Relaxed structures from a DFT study of Ir(cyclo[CCHCHCHCH]) adsorbed on Al/Ir-terminated IrAl(110) precovered with 4.9 AlCl per nm²

They can include metastable forms and reference structures, such as a clean host or a free molecule. Learned potentials proposed many of the starting structures, and made any amorphous part.

A slab (Al37C5Cl5H4Ir33), relaxed in rev-vdW-DF2 with the first 32 atoms held:
84
Lattice="10.4141 0 0 -3.4714 9.8185 0 0 0 25" pbc="T T F"
Ir 0.868 1.227 6
Al 3.471 1.227 6
Ir 6.075 1.227 6
Al 8.678 1.227 6
Al 0 3.682 6
Ir 2.603 3.682 6
Al 5.207 3.682 6
Ir 7.81 3.682 6
Ir -0.868 6.136 6
Al 1.736 6.136 6
Ir 4.339 6.136 6
Al 6.943 6.136 6
Al -1.736 8.591 6
Ir 0.868 8.591 6
Al 3.471 8.591 6
Ir 6.075 8.591 6
Al 0 0 8.126
Ir 2.603 0 8.126
Al 5.207 0 8.126
Ir 7.81 0 8.126
Ir -0.868 2.455 8.126
Al 1.736 2.455 8.126
Ir 4.339 2.455 8.126
Al 6.943 2.455 8.126
Al -1.736 4.909 8.126
Ir 0.868 4.909 8.126
Al 3.471 4.909 8.126
Ir 6.075 4.909 8.126
Ir -2.603 7.364 8.126
Al 0 7.364 8.126
Ir 2.603 7.364 8.126
Al 5.207 7.364 8.126
Ir 6.068 1.245 10.221
Ir 2.626 3.662 10.245
Ir -0.868 6.116 10.196
Ir 4.332 6.148 10.247
Al 6.953 6.123 10.237
Al -1.755 8.591 10.247
Ir 0.87 8.592 10.225
Ir 6.075 8.586 10.221
Ir 0.85 1.244 10.278
Al 3.464 1.24 10.256
Al 8.693 1.216 10.299
Al 0.005 3.671 10.296
Al 5.228 3.685 10.261
Ir 7.853 3.657 10.252
Al 1.74 6.129 10.251
Al 3.478 8.58 10.253
Ir 6.108 4.862 12.332
Ir 0.906 4.955 12.33
Al -0.01 7.344 12.319
Ir -2.564 7.351 12.311
Ir 4.3 9.722 12.335
Ir -0.809 9.791 12.341
Al 1.752 9.812 12.332
Al 7.023 2.372 12.43
Al 3.49 4.92 12.401
Ir -0.849 2.449 12.526
Ir 4.394 2.446 12.457
Al 1.799 2.557 12.532
Al -1.701 4.927 12.548
Ir 2.608 7.349 12.46
Al 5.282 7.301 12.507
Al 6.851 9.704 12.515
Al 5.368 3.801 14.337
Al 3.564 1.147 14.408
Al 1.532 6.156 14.382
Al -1.778 8.421 14.354
Al 3.392 8.709 14.398
Ir 1.109 1.011 14.507
C -0.703 2.338 14.575
H 8.65 0.417 15.06
H 0.808 3.922 15.084
C 9.399 1.14 15.339
C 0.342 2.989 15.351
Cl 5.167 0.15 15.717
Cl -0.35 7.189 15.695
Cl 2.547 5.349 16.102
Cl 4.511 8.068 16.119
Cl 5.779 3.634 16.402
C -0.14 1.02 16.452
C 0.71 2.181 16.461
H 10.263 0.216 17.184
H 1.466 2.427 17.203

A slab (Al37C5Cl5H4Ir33), relaxed in rev-vdW-DF2 with the first 32 atoms held:
84
Lattice="10.4141 0 0 -3.4714 9.8185 0 0 0 25" pbc="T T F"
Ir 0.868 1.227 6
Al 3.471 1.227 6
Ir 6.075 1.227 6
Al 8.678 1.227 6
Al 0 3.682 6
Ir 2.603 3.682 6
Al 5.207 3.682 6
Ir 7.81 3.682 6
Ir -0.868 6.136 6
Al 1.736 6.136 6
Ir 4.339 6.136 6
Al 6.943 6.136 6
Al -1.736 8.591 6
Ir 0.868 8.591 6
Al 3.471 8.591 6
Ir 6.075 8.591 6
Al 0 0 8.126
Ir 2.603 0 8.126
Al 5.207 0 8.126
Ir 7.81 0 8.126
Ir -0.868 2.455 8.126
Al 1.736 2.455 8.126
Ir 4.339 2.455 8.126
Al 6.943 2.455 8.126
Al -1.736 4.909 8.126
Ir 0.868 4.909 8.126
Al 3.471 4.909 8.126
Ir 6.075 4.909 8.126
Ir -2.603 7.364 8.126
Al 0 7.364 8.126
Ir 2.603 7.364 8.126
Al 5.207 7.364 8.126
Ir 6.067 1.244 10.217
Ir 2.626 3.661 10.241
Ir -0.863 6.117 10.21
Al 1.738 6.132 10.246
Ir 4.338 6.149 10.243
Al 6.957 6.124 10.241
Al -1.752 8.586 10.247
Ir 0.868 8.585 10.236
Al 3.48 8.586 10.242
Ir 6.071 8.589 10.216
Ir 0.849 1.244 10.277
Al 3.461 1.229 10.258
Al 8.69 1.22 10.295
Al 0.005 3.675 10.291
Al 5.234 3.683 10.257
Ir 7.856 3.658 10.259
Ir 6.107 4.858 12.339
Ir 0.91 4.965 12.333
Ir -2.568 7.363 12.307
Ir 4.293 9.728 12.329
Al 1.744 9.811 12.331
Ir 4.396 2.428 12.438
Al 7.024 2.373 12.433
Al 3.51 4.911 12.362
Al -0.02 7.351 12.388
Ir 2.626 7.353 12.439
Ir -0.821 9.778 12.354
Ir -0.843 2.462 12.522
Al 1.814 2.574 12.502
Al -1.707 4.938 12.549
Al 5.293 7.306 12.511
Al 6.839 9.718 12.479
Al 5.319 3.784 14.316
Al 1.708 6.09 14.317
Ir 1.05 1.107 14.432
Al 3.527 1.145 14.399
Al -1.978 8.467 14.411
Al 3.387 8.716 14.392
C -0.746 2.392 14.58
H 8.632 0.452 15.048
H 0.729 4.004 15.126
C 9.376 1.177 15.335
C 0.298 3.046 15.363
Cl 5.089 0.044 15.706
Cl 4.568 8.011 16.046
Cl -1.301 7.439 16.159
C -0.14 1.043 16.426
C 0.696 2.215 16.442
Cl 5.198 3.677 16.423
Cl 1.936 5.842 16.403
H 10.299 0.217 17.134
H 1.467 2.45 17.173

A slab (Al37C5Cl5H4Ir33), relaxed in rev-vdW-DF2 with the first 32 atoms held:
84
Lattice="10.4141 0 0 -3.4714 9.8185 0 0 0 25" pbc="T T F"
Ir 0.868 1.227 6
Al 3.471 1.227 6
Ir 6.075 1.227 6
Al 8.678 1.227 6
Al 0 3.682 6
Ir 2.603 3.682 6
Al 5.207 3.682 6
Ir 7.81 3.682 6
Ir -0.868 6.136 6
Al 1.736 6.136 6
Ir 4.339 6.136 6
Al 6.943 6.136 6
Al -1.736 8.591 6
Ir 0.868 8.591 6
Al 3.471 8.591 6
Ir 6.075 8.591 6
Al 0 0 8.126
Ir 2.603 0 8.126
Al 5.207 0 8.126
Ir 7.81 0 8.126
Ir -0.868 2.455 8.126
Al 1.736 2.455 8.126
Ir 4.339 2.455 8.126
Al 6.943 2.455 8.126
Al -1.736 4.909 8.126
Ir 0.868 4.909 8.126
Al 3.471 4.909 8.126
Ir 6.075 4.909 8.126
Ir -2.603 7.364 8.126
Al 0 7.364 8.126
Ir 2.603 7.364 8.126
Al 5.207 7.364 8.126
Ir 6.032 1.254 10.236
Ir 2.627 3.646 10.23
Al 5.216 3.668 10.25
Ir -0.878 6.139 10.222
Ir 4.378 6.124 10.218
Al 6.957 6.119 10.242
Al 1.748 6.151 10.246
Al 3.479 8.602 10.22
Ir 6.127 8.551 10.231
Ir 0.854 1.234 10.28
Al 3.462 1.226 10.282
Al 8.669 1.202 10.27
Al 0.014 3.676 10.278
Ir 7.823 3.667 10.265
Al -1.73 8.596 10.259
Ir 0.849 8.618 10.254
Ir 4.306 9.759 12.242
Al 3.485 4.924 12.297
Ir 0.936 4.973 12.319
Ir 2.627 7.361 12.319
Al 6.979 2.37 12.427
Al -1.605 4.87 12.39
Ir 6.09 4.899 12.416
Ir -2.568 7.295 12.427
Al 0.033 7.355 12.407
Al 6.836 9.731 12.415
Ir -0.819 9.784 12.431
Ir 4.391 2.43 12.499
Ir 9.527 2.432 12.463
Al 1.773 2.583 12.489
Al 5.157 7.372 12.476
Al 1.79 9.75 12.537
Al 1.862 6.166 14.312
Ir 0.874 1.147 14.43
Al 5.067 3.809 14.424
Al 7.085 5.945 14.379
Al -2.026 8.61 14.409
Al 3.338 1.32 14.486
C 9.45 2.372 14.52
H 8.406 0.404 14.957
H 0.441 4.04 15.089
C 9.143 1.148 15.263
C 0.025 3.07 15.341
Cl 3.454 4.922 15.711
Cl 6.733 4.101 15.979
Cl 0.685 6.973 15.959
Cl 7.506 7.322 16.194
Cl 4.456 1.262 16.336
C 10.011 1.056 16.385
C 0.401 2.25 16.435
H 10.039 0.241 17.105
H 1.143 2.489 17.193

A slab (Al37C5Cl5H4Ir33), relaxed in rev-vdW-DF2 with the first 32 atoms held:
84
Lattice="10.4141 0 0 -3.4714 9.8185 0 0 0 25" pbc="T T F"
Ir 0.868 1.227 6
Al 3.471 1.227 6
Ir 6.075 1.227 6
Al 8.678 1.227 6
Al 0 3.682 6
Ir 2.603 3.682 6
Al 5.207 3.682 6
Ir 7.81 3.682 6
Ir -0.868 6.136 6
Al 1.736 6.136 6
Ir 4.339 6.136 6
Al 6.943 6.136 6
Al -1.736 8.591 6
Ir 0.868 8.591 6
Al 3.471 8.591 6
Ir 6.075 8.591 6
Al 0 0 8.126
Ir 2.603 0 8.126
Al 5.207 0 8.126
Ir 7.81 0 8.126
Ir -0.868 2.455 8.126
Al 1.736 2.455 8.126
Ir 4.339 2.455 8.126
Al 6.943 2.455 8.126
Al -1.736 4.909 8.126
Ir 0.868 4.909 8.126
Al 3.471 4.909 8.126
Ir 6.075 4.909 8.126
Ir -2.603 7.364 8.126
Al 0 7.364 8.126
Ir 2.603 7.364 8.126
Al 5.207 7.364 8.126
Ir 6.063 1.232 10.224
Ir 2.638 3.68 10.239
Al 5.225 3.681 10.236
Ir 7.813 3.673 10.242
Ir 4.359 6.108 10.225
Al 6.961 6.139 10.246
Ir -0.868 6.15 10.248
Al 3.464 8.571 10.249
Ir 6.12 8.58 10.244
Ir 0.858 1.225 10.27
Al 3.472 1.217 10.252
Al 8.679 1.198 10.255
Al 0.019 3.692 10.265
Al 1.732 6.126 10.273
Al -1.727 8.6 10.285
Ir 0.848 8.588 10.251
Al 1.835 2.525 12.341
Ir 2.623 7.349 12.346
Al 5.199 7.347 12.309
Ir 4.296 9.739 12.324
Al 7.025 2.343 12.379
Ir -0.863 2.493 12.386
Ir 4.432 2.463 12.422
Ir 0.813 4.825 12.424
Al -1.733 4.917 12.364
Ir 6.081 4.91 12.417
Ir -0.788 9.791 12.426
Al 1.756 9.783 12.415
Al 3.414 4.952 12.476
Ir -2.555 7.345 12.493
Al 0.087 7.31 12.515
Al 6.805 9.767 12.555
Ir 1.026 1.334 14.345
C -0.661 2.977 14.308
Al 3.533 8.487 14.34
Al 3.427 1.451 14.42
Al 5.476 3.6 14.382
Al 6.802 6.244 14.428
C 0.293 4.142 14.48
Al -1.921 8.762 14.498
H -0.182 5.044 14.919
C -0.643 2.14 15.495
C 1.24 3.515 15.453
Cl 5.23 7.368 15.718
H 9.011 1.426 15.807
H 2.155 3.995 15.797
Cl 7.083 4.56 15.969
Cl 2.386 9.23 16.022
C 0.579 2.481 16.192
Cl 4.479 2.568 16.209
Cl -1.475 7.621 16.293
H 0.913 2.068 17.142

A slab (Al37Cl5Ir32), relaxed in rev-vdW-DF2 with the first 32 atoms held:
74
Lattice="10.4141 0 0 -3.4714 9.8185 0 0 0 25" pbc="T T F"
Ir 0.868 1.227 6
Al 3.471 1.227 6
Ir 6.075 1.227 6
Al 8.678 1.227 6
Al 0 3.682 6
Ir 2.603 3.682 6
Al 5.207 3.682 6
Ir 7.81 3.682 6
Ir -0.868 6.136 6
Al 1.736 6.136 6
Ir 4.339 6.136 6
Al 6.943 6.136 6
Al -1.736 8.591 6
Ir 0.868 8.591 6
Al 3.471 8.591 6
Ir 6.075 8.591 6
Al 0 0 8.126
Ir 2.603 0 8.126
Al 5.207 0 8.126
Ir 7.81 0 8.126
Ir -0.868 2.455 8.126
Al 1.736 2.455 8.126
Ir 4.339 2.455 8.126
Al 6.943 2.455 8.126
Al -1.736 4.909 8.126
Ir 0.868 4.909 8.126
Al 3.471 4.909 8.126
Ir 6.075 4.909 8.126
Ir -2.603 7.364 8.126
Al 0 7.364 8.126
Ir 2.603 7.364 8.126
Al 5.207 7.364 8.126
Ir 0.912 1.199 10.25
Ir 6.055 1.253 10.225
Ir 2.623 3.66 10.248
Ir 7.789 3.701 10.223
Ir -0.874 6.132 10.225
Ir 4.33 6.152 10.246
Ir 0.859 8.59 10.241
Ir 6.077 8.588 10.229
Al 3.466 1.232 10.266
Al 8.694 1.247 10.262
Al -0.019 3.662 10.252
Al 5.215 3.691 10.266
Al 1.733 6.127 10.268
Al 6.948 6.137 10.261
Al -1.747 8.586 10.267
Al 3.485 8.59 10.262
Ir -0.866 2.478 12.287
Ir 0.863 4.92 12.342
Al 1.775 9.8 12.278
Ir 4.321 9.779 12.343
Al 3.47 4.918 12.361
Ir 6.077 4.869 12.367
Ir -2.58 7.397 12.362
Al -0.013 7.351 12.365
Ir 2.597 0.02 12.495
Al 10.324 0.042 12.451
Ir 4.343 2.446 12.479
Al 7.019 2.405 12.468
Al 1.676 2.505 12.501
Al 5.275 7.326 12.487
Ir 2.611 7.358 12.487
Al -1.73 4.921 12.575
Al 1.623 6.022 14.333
Al 3.779 1.021 14.358
Al 5.259 3.856 14.353
Al -1.885 8.482 14.362
Al 3.505 8.774 14.41
Cl 5.152 0.125 15.844
Cl 4.582 8.114 16.117
Cl 4.95 3.841 16.438
Cl 1.365 6.048 16.414
Cl -1.836 8.71 16.455
